Simulation summary

compound  symmetry  case  functional  remark  direct multiphonon capture cross-section at 300 K (electron capture at charge +1) [cm²]
rutile TiO2  P42/mnm  Ta on Ti's site, net spin 0 μB at charge +1 and 1 μB at charge 0  HISS + one-dimensional multiphonon theory with HSE06 coupling  the carrier changes its orbital on the way; depends on the cell's size; from an extrapolated curve; other routes probably dominate; such values missed their lab check badly, and real capture can be far faster  1.8e-15